{"formula": "Sr3CaTa2O9", "sg": "P-3m1", "xc": "OFR2", "calculated E_gap [eV]": 3.40}
{"formula": "MoRu3", "sg": "Pmm2", "xc": "HSE06", "calculated E_gap [eV]": 0.00}